When interstitial P in α-quartz SiO2 (space group P3221) is calculated with r2SCAN (remark: the spin is unsure; a lower state may be missing; this charge state isn't settled), the m_loc(P), q = +2, PAW-sphere projection is 0.40 Bohr magnetons and the m_loc(P), q = 0, PAW-sphere projection is 0.36 Bohr magnetons.
When interstitial P in MgO (space group Fm-3m) is calculated with r2SCAN (remark: the spin is unsure; a lower state may be missing; this charge state isn't settled), the m_loc(P), q = 0, PAW-sphere projection is 0.30 Bohr magnetons.
We ran r2SCAN on a Pᵢ center in wurtzite BeO (remark: the spin is unsure; a lower state may be missing; this charge state isn't settled) and found that its m_loc(P), q = 0, PAW-sphere projection is 0.38 Bohr magnetons.